the gas-phase reaction TeH(CF3) → Te + CHF3 was studied in ωB97M(2)//PBE0-D3(BJ) (remark: not checked against measurements; spin-orbit coupling is treated only roughly), where its reaction enthalpy at 298 K equals 47.2 kJ/mol.
Within r²SCAN-D4//ωB97X-D3(BJ), the gas-phase dissociative electron attachment e⁻ + FeCpCl → FeCp⁻ + Cl (remark: not checked against measurements) is found to have a thermochemical threshold energy at 0 K of 3.97 eV.
the gas-phase ion-pair formation e⁻ + Rh(allyl)(CO)3 → Rh(allyl)(CO)2⁻ + CO⁺ + e⁻ was studied in B2GP-PLYP-D3(BJ)//ωB97X-D3(BJ) (remark: not checked against measurements), where its thermochemical threshold energy at 0 K equals 14.19 eV.
CH2CNH(ads) → CH2CN(ads) + H(ads) on NiSi(111) with mixed Ni/Si termination was studied in harmonic transition-state theory on r²SCAN+rVV10//rev-vdW-DF2 (remark: the same calculation in rev-vdW-DF2 missed its lab check on barriers; the surface itself rearranges), where its log10 of the forward rate constant in s⁻¹ (200 °C) equals 1.0, its log10 of the forward rate constant in s⁻¹ (300 °C) equals 3.1, its log10 of the forward rate constant in s⁻¹ (400 °C) equals 4.7, its log10 of the backward rate constant in s⁻¹ (300 °C, per site at unit coverages) equals -0.9 and its log10 of the reaction probability per collision from the gas (300 °C) equals 0.0.
Within DFT (r2SCAN), oxygen vacancy with 2 incorporated fluorine atoms near the interface of amorphous SiO2 on amorphous InGaZnO4 (6.4 Å into the amorphous InGaZnO4 from interface 1) (remark: one site in one model; not checked against measurements) is found to have a binding energy (positive if bound) relative to 2 free F atoms (charge 0 before and after) of 9.88 eV.
Within DFT (PBEsol), CsCl-type CaHg (r2SCAN structure) is found to have a ballistic conductance per area (across the (001) plane) of 0.596 ×10¹⁵ S/m², a ballistic conductance per area (across the (110) plane) of 0.709 ×10¹⁵ S/m² and a ballistic conductance per area (across the (111) plane) of 0.773 ×10¹⁵ S/m².
Within DFT (r2SCAN), a Ga atom (bonded to 4 O at 1.82 to 1.90 Å) in non-crystalline InGaZnO4 formed by cooling at 3 kelvin per picosecond (defect-free, quenched sample 8) (remark: such values missed their lab check; a learned potential made the glass) is found to have a quadrupole coupling C_Q of ⁷¹Ga of 13.4 MHz and a field-gradient asymmetry η of 0.59.
Within transition-state theory on rev-vdW-DF2//r²SCAN+rVV10, the etch step (*Ge)2(*SiF)SiF + HF(g) → (*Ge)2SiF2 + *SiHF (HF breaking the Si-Si dimer bond; Ge in place of two of the site's Si neighbours) on mono-F-terminated Si(100)-(2×1) (one F bonded to each dimer atom) (1.18 nm² cell) (remark: r2SCAN+rVV10 missed its lab check on barriers) is found to have a log10 of the rate of crossing the barrier in s⁻¹ (from the gas at 1 Torr, per free site, 25 °C) of -15.7, a log10 of the rate of crossing the barrier in s⁻¹ (from the gas at 1 Torr, per free site, 250 °C) of -7.6, a log10 of the rate of crossing the barrier in s⁻¹ (from the gas at 1 Torr, per free site, 600 °C) of -3.2, a log10 of the rate constant of crossing the barrier in s⁻¹ (from the adsorbed state, 25 °C) of -9.6 and a log10 of the rate constant of crossing the barrier in s⁻¹ (from the adsorbed state, 250 °C) of -0.1.
Within r²SCAN+rVV10, polar orthorhombic (Pca21) HfO2 with Ce on 6.25% of the cation sites ((111) film at +1% biaxial strain, one quasi-random Hf30Ce2O64 cell, uniform polarization reversal with the polar and spacer layers swapping roles) (remark: not checked against measurements; another path to the same state is lower) is found to have a switching barrier of 76.9 meV per formula unit.
Within TASK, N replacing O, plus added F, near the interface of an amorphous Al2O3 layer on amorphous InGaZnO4 (0.2 Å into the amorphous InGaZnO4 from interface 1) (remark: one site in one model; a metastable level in HSE06; the glass itself may hold the carrier; the same calculation in HSE06 missed its lab check) is found to have a transition level above valence band of amorphous InGaZnO4 (-1/-2) of 1.57 eV.
Within r²SCAN+rVV10, tetragonal-phase (P4mm) BaTiO3(001) with SrO-terminated SrRuO3(001) top and bottom contacts shorted together (17 cation planes thick, ending in TiO2, cubic perovskite SrRuO3 strained to fit the film, abrupt single-domain model, with Al in place of all the outermost cations at its top interface, polarized toward the top interface, planes counted from the interface that the polarization points away from) (remark: not checked against measurements) is found to have a mean cation Bader charge in cation plane 13 of 2.29 e, a mean cation Bader charge in cation plane 14 of 1.56 e, a mean cation Bader charge in cation plane 15 of 2.29 e, a mean cation Bader charge in cation plane 16 of 1.55 e and a mean cation Bader charge in cation plane 17 of 2.52 e.
Within ωB97M-V/C-PCM//B3LYP-D4, the aqueous cleavage of the Sn-O bond of Sn(OH)3-OIn(OH)2(H2O) (a cluster model of an oxide of In, Ga, Zn or Sn, such as IGZO or ITO) by H2O2 (keeping its O-O bond) (3 further explicit waters, etchant at 1 mol/L, a path on which the metal first binds the new group) (remark: this method missed its lab check; in ωB97M-V/SMD it lies below a neighboring minimum, so is no barrier from that side; includes the metal's uptake of water; the metal may hold too few waters; forms with a further bridge, which can be much lower, were left out) is found to have a Gibbs energy of the second transition state relative to the separated reactants (H transfer, 25 °C) of -99.8 kJ/mol.
Within ωB97M-V//ωB97X-D3(BJ), the gas-phase reaction Hf(CH3O)(MeCp)2(CH3) + Si(OH)(NH2)3 → Hf(OSi(NH2)3)(CH3O)(MeCp)2 + CH4 (second reactant: a molecular model of a silanol on nitride; surface modeled: silicon nitride) (remark: not checked against measurements) is found to have a reaction enthalpy at 298 K of -185.1 kJ/mol, a Gibbs energy of reaction at 100 °C and 1 bar of -163.4 kJ/mol, a Gibbs energy of reaction at 200 °C and 1 bar of -156.3 kJ/mol, a Gibbs energy of reaction at 300 °C and 1 bar of -148.8 kJ/mol and a Gibbs energy of reaction at 400 °C and 1 bar of -141.1 kJ/mol.
interstitial hydrogen in amorphous indium gallium oxide (In:Ga = 1:1) (charge -1, with H bonded to Ga at 1.55 Å, In at 2.02 Å, and 2.23 Å from the nearest O) was studied in DFT (r2SCAN) (remark: a learned potential made the glass; this method's wavenumbers just missed their lab check), where its highest harmonic wavenumber of H equals 2070 cm-1 and its Bader charge of H equals -0.42 e.
(1,5-cyclooctadiene)(ethylcyclopentadienyl)iridium adsorbed on α-cristobalite SiO2(101) with 4.9 single silanols per nm² (coverage 0.61 per nm², intact) was studied in r²SCAN+rVV10, where its shortest nonbonded distance from adsorbate Ir to surface H equals 2.48 Å and its largest change in Ir-C bond length on adsorption equals 0.043 Å.
a parallel bilayer of PtS2 on GaS with its upper layer shifted 5/6 of the cell's long diagonal from AbbA AbC stacking (sites lettered from the bottom, anions in capitals, strained to a common lattice, AbbA BcA is at 1/3) was studied in r²SCAN+rVV10 (remark: not checked against measurements), where its energy relative to AbbA BcA stacking equals 49.65 meV per unit cell, its interlayer spacing between the facing atomic planes equals 3.485 Å and its electrostatic potential step (vacuum above minus below) equals -74.3 mV.
Within DFT (r2SCAN), HfRhSn (P-62m, hexagonal) is found to have a lattice constant a of 7.338 Å and a lattice constant c of 3.605 Å. In the lab, it shows a = 7.318, c = 3.577 Å (Fe2P type).
Within B2GP-PLYP-D3(BJ)//ωB97X-D3(BJ), the gas-phase DEA reaction C2F3Cl + e⁻ → CF2CCl⁻ + F (parent molecule: chlorotrifluoroethylene) (remark: not checked against measurements) is found to have a thermochemical threshold energy at 0 K of 2.58 eV.
Within hybrid DFT (HSE06), Cl on O's site in a stack of monoclinic HfO2(010) between Pt(111) electrodes (2.1 Å from the electrode's outer plane at interface 1, at a site bonded to 2 Hf + 1 Pt, 9.4×10¹³ per cm²) (remark: one site in one model; run without spin; not checked against measurements) is found to have a formation energy at the electrode's Fermi level (against Cl2 molecules and O2 molecules) of 1.35 eV.
Within DFT (PBEsol), polar orthorhombic (space group No. 29) HfO2 co-substituted with Y (6.25% of cation sites) and Si (3.12% of cation sites) plus compensating O-site vacancies (1.56% of O sites) (stress-free, one quasi-random Hf29Y2SiO63 cell) (remark: not checked against measurements) is found to have a mean optical permittivity of 5.01.
Within scalar-relativistic r²SCAN, an isolated pair of neutral Re and Pb atoms (lowest electronic state found, classical scattering by the repulsive part of the potential, Pb striking Re at rest, by laboratory energy) (remark: not checked against measurements) is found to have a nuclear stopping cross section (at 211 eV) of 636 eV Å², a nuclear stopping cross section (at 634 eV) of 1250 eV Å², a nuclear stopping cross section (at 2113 eV) of 2440 eV Å² and a nuclear stopping cross section (at 6338 eV) of 4270 eV Å².
Within rev-vdW-DF2, the reaction cyclo[CH(O)CHCHCHCH]* + O* → cyclo[CCH(O)CHCHCH]* + OH* on Ru(10-15) (remark: not checked against measurements) is found to have a reaction energy (each species adsorbed separately) of 0.24 eV.
the O2 interstitial in amorphous In-Ga oxide with a cation ratio of In:Ga = 2:1 (at a site beside a void where it rests at charge 0 as a triplet O2 molecule, with O bonded to In at 2.40 Å, and O bonded to In at 2.63 Å) was studied in DFT (r2SCAN) (remark: a learned potential made the glass; not checked against measurements, and a related check on crystals missed; one site in one model), where its transition level below conduction band (0/-2) equals 0.60 eV, its transition level below conduction band (0/-1) equals 0.98 eV and its transition level below conduction band (-1/-2) equals 0.21 eV.
The reaction Hf(NMe2)4 → Hf(NMe2)3* + NMe2* (Hf(NMe2)4 = tetrakis(dimethylamido)hafnium) at a full inhibitor layer of CF3COOH (bound by CF3COOH → C2O2F3* + ½ H2; 6.1 per nm²) on bare Cu(111) surface (1.48 nm² cell, gas at 10 Pa) was studied in transition-state theory on rev-vdW-DF2//r²SCAN+rVV10 (remark: not checked against measurements; a lower path may exist; from a constrained structure, not a true saddle; the adsorbed precursor is ionized, so this holds only at about one per cell; the inhibitors move aside, over an unknown barrier; with estimated vibrations), where its log10 of the rate constant of the reaction from the adsorbed state in s⁻¹ (250 °C) equals -40.1.